{"compound": "Ba2SrMg", "space_group": "P4/mmm, tetragonal", "method": "MS0", "density of states within about 0.2 eV of the Fermi energy [states/eV per atom]": 1.189, "⟨v_F⟩ [10⁵ m/s]": 2.665}
{"compound": "Ta2Si", "space_group": "I4/mcm, tetragonal", "system": "silver replacing tantalum, 1 in 16", "method": "DFT (PBEsol)", "density of states within about 0.4 eV of the Fermi energy [states/eV per atom]": 0.559}